1. gas-phase electron–CHF2CF2 collision process yielding the CHF2CF⁺ fragment ion, a neutral F atom and 2 free electrons, parent molecule: 1,1,2,2-tetrafluoroethyl radical: CCSD(T)//ωB97X-D3(BJ) (remark: not checked against measurements) thermochemical threshold energy at 0 K 14.79 eV
2. gas-phase dissociative ionization e⁻ + ZnCl2(NCMe) → ZnCl2⁺ + MeCN + 2 e⁻, NCMe: acetonitrile: PBE0-D3(BJ)//ωB97X-D3(BJ) (remark: not checked against measurements) thermochemical threshold energy at 0 K 12.06 eV
3. electron-induced dipolar dissociation of gaseous SbH2Br into H⁻ and SbHBr⁺: PBE0-D3(BJ)//ωB97X-D3(BJ) (remark: not checked against measurements) thermochemical threshold energy at 0 K 10.36 eV
4. the gas-phase dissociative ionization e⁻ + Co(MeCp) → Co⁺ + MeCp + 2 e⁻: r²SCAN-D4//ωB97X-D3(BJ) (remark: not checked against measurements) thermochemical threshold energy at 0 K 10.69 eV
5. the gas-phase dissociative electron attachment e⁻ + PbOF2 → PbOF + F⁻: PBE0-D3(BJ)//ωB97X-D3(BJ) (remark: not checked against measurements) thermochemical threshold energy at 0 K -1.13 eV
6. gas-phase ion-pair formation e⁻ + ZnEt(nBu) → ZnEt⁻ + nBu⁺ (rearranged) + e⁻: ωB97M-V//ωB97X-D3(BJ) (remark: not checked against measurements) thermochemical threshold energy at 0 K 9.05 eV
7. the gas-phase dissociative ionization e⁻ + RuCl2(CO)4 → RuCl2(CO)3 + CO⁺ + 2 e⁻: ωB97M-V//ωB97X-D3(BJ) (remark: not checked against measurements) thermochemical threshold energy at 0 K 15.42 eV
8. the gas-phase dissociative ionization e⁻ + SiF3(OPh) → SiF3⁺ + OPh + 2 e⁻: B2GP-PLYP-D3(BJ)//ωB97X-D3(BJ) (remark: not checked against measurements; spin-contaminated) thermochemical threshold energy at 0 K 13.82 eV
9. gas-phase DEA channel RhH(CO)3 + e⁻ → RhH(CO)2⁻ + CO: r²SCAN-D4//ωB97X-D3(BJ) (remark: not checked against measurements) thermochemical threshold energy at 0 K 0.22 eV
10. the gas-phase ion-pair formation e⁻ + CoF2Cl → CoF2⁺ + Cl⁻ + e⁻: CCSD(T)//ωB97X-D3(BJ) (remark: not checked against measurements) thermochemical threshold energy at 0 K 9.64 eV
11. gas-phase ion-pair formation e⁻ + AlMe(OH) → Al(OH)⁺ + CH3⁻ + e⁻: B2GP-PLYP-D3(BJ)//ωB97X-D3(BJ) (remark: not checked against measurements) thermochemical threshold energy at 0 K 10.30 eV
12. the gas-phase dissociative electron attachment e⁻ + GeF3(OH) → GeF3 + OH⁻: r²SCAN-D4//ωB97X-D3(BJ) (remark: not checked against measurements) thermochemical threshold energy at 0 K 2.60 eV
13. gas-phase dissociative ionization e⁻ + HNMe2 → NMe2 + H⁺ + 2 e⁻, parent molecule: dimethylamine: CCSD(T)//ωB97X-D3(BJ) thermochemical threshold energy at 0 K 17.56 eV
14. gas-phase dissociative electron attachment e⁻ + AsH2(tBu) → AsH(tBu)⁻ + H: CCSD(T)//ωB97X-D3(BJ) (remark: not checked against measurements) thermochemical threshold energy at 0 K 1.97 eV
15. gas-phase dissociative electron attachment e⁻ + Zr(MeCp)Me → ZrMe⁻ + MeCp: ωB97M-V//ωB97X-D3(BJ) (remark: not checked against measurements) thermochemical threshold energy at 0 K 3.81 eV
16. gas-phase dissociative electron attachment e⁻ + CF3CF=CH2 → CF3⁻ + CH2=CF, parent molecule: 2,3,3,3-tetrafluoropropene: B2GP-PLYP-D3(BJ)//ωB97X-D3(BJ) (remark: not checked against measurements) thermochemical threshold energy at 0 K 2.84 eV
17. the gas-phase ion-pair formation e⁻ + CHF2OCH3 → CH3OCHF⁺ + F⁻ + e⁻, parent molecule: difluoromethyl methyl ether: r²SCAN-D4//ωB97X-D3(BJ) (remark: not checked against measurements) thermochemical threshold energy at 0 K 8.84 eV
18. gas-phase ionizing electron–C2HCl3 collision yielding Cl + CCl2CH⁺ + 2e with the ion in a rearranged structure, parent molecule: trichloroethylene: ωB97M-V//ωB97X-D3(BJ) thermochemical threshold energy at 0 K 12.39 eV
19. gas-phase DEA channel SiCl(OH)2 + e⁻ → SiCl(OH)⁻ + OH: r²SCAN-D4//ωB97X-D3(BJ) (remark: not checked against measurements) thermochemical threshold energy at 0 K 3.05 eV
20. polar dissociation of an isolated P(SiH3)3 molecule to P(SiH3)2⁻ and SiH3⁺ by electron impact: B2GP-PLYP-D3(BJ)//ωB97X-D3(BJ) (remark: not checked against measurements) thermochemical threshold energy at 0 K 8.89 eV
21. electron-impact dissociative attachment of MoSCl3 gas forming MoSCl2 and Cl⁻: r²SCAN-D4//ωB97X-D3(BJ) (remark: not checked against measurements) thermochemical threshold energy at 0 K 0.02 eV
22. gas-phase electron-impact dissociative ionization CaBr2 + e⁻ → Br⁺ + CaBr + 2e⁻: r²SCAN-D4//ωB97X-D3(BJ) (remark: not checked against measurements) thermochemical threshold energy at 0 K 16.24 eV
23. the gas-phase dissociative ionization e⁻ + ZrCp2 → ZrCp + Cp⁺ + 2 e⁻: ωB97M-V//ωB97X-D3(BJ) (remark: not checked against measurements; a ground state's spin is unsure) thermochemical threshold energy at 0 K 13.24 eV
24. electron-impact dissociative attachment of SiClBr3 gas forming SiClBr2 and Br⁻: CCSD(T)//ωB97X-D3(BJ) (remark: not checked against measurements) thermochemical threshold energy at 0 K 0.54 eV